Crystal; Symmetry; System; Functional; Remark; Result
ordered Sn0.3Si0.7; Cm; -; LAK; doubtful: it includes the strain energy of another functional's geometry; energy of formation 0.2 eV per atom
Re2W2S5Te3; P3m1; -2% (0001) biaxial strain; revTPSS; -; calculated band gap 0.0 eV